First-principles data

Compound; Symmetry; Case; Method; Remark; Result
solid Ti(C7H13BN)Cl3; -; molecular crystal, space group P21, 2 formula units per primitive cell; rev-vdW-DF2; -; "D_calc 1.534 g/cm3; unique-axis cell parameter 12.377 Å; lowest optical phonon frequency at Γ 20 cm^-1"
monoclinic Hf0.5Zr0.5O2 of space group P21/c doped with Al (6.25% of cation sites) and Ga (6.25% of cation sites), compensated by vacancies on 3.12% of O sites; -; fully relaxed, single Hf14Zr14Al2Ga2O62 SQS; r²SCAN+rVV10; -; "mass density ρ 7.552 g/cm3; effective polar phonon frequency ω_eff 346 cm^-1"
Al3V; I4/mmm; randomly placed V vacancies, D022 structure, 6.2 per 100 lattice sites, or 25% of the V sites; PBEsol; -; "ρ_calc 3.42 g/cm3; relative volume difference from the pristine crystal with the same number of sites (uncertain by 0.5 percentage points or more) 0.2 %"
molybdenum silicide (Mo3Si); Pm-3n; randomly distributed substitutional Mo on Si sites, concentration 25% on the silicon sublattice, 6.2 per 100 sites overall; PBEsol; -; "ρ_calc 9.48 g/cm3; relative volume difference from the pristine crystal with the same number of sites (uncertain by 0.5 percentage points or more) 2.3 %"
non-crystalline Ta45Si30N25; -; generated by melt quenching; PBEsol; a learned potential made the glass; dens. 11.1 g/cm3
Ta; Im-3m; randomly distributed substitutional Al on Ta sites, 3.0 for every 100 atomic sites of the perfect crystal; PBEsol; -; "ρ_calc 16.8 g/cm3; relative volume difference from the pristine crystal with the same number of sites (uncertain by 0.5 percentage points or more) -0.3 %"
tetragonal (P42/nmc) Hf0.5Zr0.5O2 with La on 12.5% of the cation sites, Si on 6.25% of the cation sites and compensating vacancies on 3.12% of the O sites; -; stress-free, one quasi-random Hf13Zr13La4Si2O62 cell; r²SCAN+rVV10; the tetragonal cell is distorted, and is tetragonal only on average; "mass density ρ 7.670 g/cm3; effective polar phonon frequency ω_eff 268 cm^-1"
tetragonal (P42/nmc) Hf0.5Zr0.5O2 with Ti on 6.25% of the cation sites; -; clamped to the polar phase's (111) plane at +1% biaxial strain, in its own lowest orientation, one quasi-random Hf15Zr15Ti2O64 cell; r²SCAN+rVV10; the tetragonal cell is distorted, and is tetragonal only on average; "mass density ρ 8.038 g/cm3; effective polar phonon frequency ω_eff 189 cm^-1"
solid-phase GeBr4; -; molecular crystal, space group Pa-3, 8 formula units per primitive cell; rev-vdW-DF2; -; "D_calc 3.861 g/cm3; lattice constant 11.051 Å; lowest optical phonon frequency at Γ 21 cm^-1"
wz-AlN with a cation-site Lu concentration of 16.7%; -; (0001) layer biaxially strained by -3%, one Al40Lu8N48 quasirandom cell, no configurational averaging; r²SCAN+rVV10; -; "mass density ρ 5.034 g/cm3; effective IR-active phonon frequency for E ⊥ c 659 cm^-1; effective polar phonon frequency for E ∥ c 593 cm^-1"
Al3Li; Pm-3m; randomly placed Al vacancies, 5.8 per 100 lattice sites, or 8% of the Al sites; PBEsol; -; "ρ_calc 2.14 g/cm3; relative volume difference from the pristine crystal with the same number of sites (uncertain by 0.5 percentage points or more) -1.0 %"
polar orthorhombic (Pca21) Hf0.5Zr0.5O2 with Mg on 6.25% of the cation sites and compensating vacancies on 3.12% of the O sites; -; (001) layer biaxially strained by 0%, one Hf15Zr15Mg2O62 quasirandom cell, no configurational averaging; r²SCAN+rVV10; -; "mass density ρ 7.895 g/cm3; effective polar phonon frequency ω_eff 298 cm^-1"
amorphous Co35Al65; -; melt-quenched; PBEsol; a learned potential made the glass; dens. 4.78 g/cm3
La,Sc-codoped polar orthorhombic (Pca2_1) HfO2 with La on 3.12% and Sc on 3.12% of the cation sites and compensating vacancies on 1.56% of the O sites; -; fully relaxed, single Hf30LaScO63 SQS; r²SCAN+rVV10; -; "mass density ρ 10.186 g/cm3; effective polar phonon frequency ω_eff 304 cm^-1"
Hf0.5Zr0.5O2 with the monoclinic P21/c crystal structure; -; in-plane lattice fixed to the polar phase's (001) plane at -3% biaxial strain, most stable orientation of this phase, one Hf16Zr16O64 special quasirandom structure; r²SCAN+rVV10; -; "mass density ρ 8.331 g/cm3; effective polar phonon frequency ω_eff 374 cm^-1"
tetragonal P42/nmc HfO2 with In substituting 6.25% of the cation sites and charge-compensating vacancies on 1.56% of the O sites; -; fully relaxed, single Hf30In2O63 SQS; r²SCAN+rVV10; the tetragonal cell is distorted, and is tetragonal only on average; "mass density ρ 10.292 g/cm3; effective polar phonon frequency ω_eff 243 cm^-1"
scandium- and fluorine-doped tetragonal ZrO2 (space group P42/nmc) with Sc on 6.25% of the cation sites and F on 3.12% of the anion sites; -; fully relaxed, single Zr30Sc2O62F2 SQS; r²SCAN+rVV10; -; "mass density ρ 5.958 g/cm3; effective polar phonon frequency ω_eff 206 cm^-1"
amorphous Al3Ta; -; melt-quenched; PBEsol; a learned potential made the glass; "dens. 6.56 g/cm3; volume change from the I4/mmm crystal with as many atoms (uncertain by 0.5 points or more) 6.4 %"
cation-codoped polar orthorhombic Hf0.5Zr0.5O2 containing Gd (12.5% of cation sites) and Ta (12.5% of cation sites); -; fully relaxed, single Hf12Zr12Gd4Ta4O64 SQS; r²SCAN+rVV10; -; "mass density ρ 8.556 g/cm3; effective polar phonon frequency ω_eff 292 cm^-1"
solid W(C10H16Si)(CO)3 (C10H16Si has SMILES Cc1ccc([Si](C)(C)C)cc1); -; molecular solid in P21/c, primitive cell of 4 formula units, assumed to pack like the corresponding chromium compound; rev-vdW-DF2; -; "D_calc 2.010 g/cm3; unique-axis cell parameter 17.714 Å"
wurtzite AlN with Mg on 4.17% of the cation sites and Zr on 4.17% of the cation sites; -; stress-free, one quasi-random Al44Mg2Zr2N48 cell; r²SCAN+rVV10; -; "mass density ρ 3.399 g/cm3; effective IR-active phonon frequency for E ⊥ c 659 cm^-1; effective polar phonon frequency for E ∥ c 587 cm^-1"
am-NbN; -; nspin = 1; RPBE on rescaled r²SCAN cells; "not checked against measurements; a learned potential made the glass"; material density 7.30 g/cm3
wurtzite Al0.75Sc0.25N with Gd on 16.7% of the cation sites; -; stress-free, one quasi-random Al28Sc12Gd8N48 cell; r²SCAN+rVV10; -; "mass density ρ 4.494 g/cm3; effective IR-active phonon frequency for E ⊥ c 553 cm^-1; effective polar phonon frequency for E ∥ c 447 cm^-1"
wz-ZnO with a cation-site Mg concentration of 33.3%; -; (0001) layer biaxially strained by +1%, one Zn32Mg16O48 quasirandom cell, no configurational averaging; r²SCAN+rVV10; -; "mass density ρ 4.758 g/cm3; effective IR-active phonon frequency for E ⊥ c 435 cm^-1; effective polar phonon frequency for E ∥ c 393 cm^-1"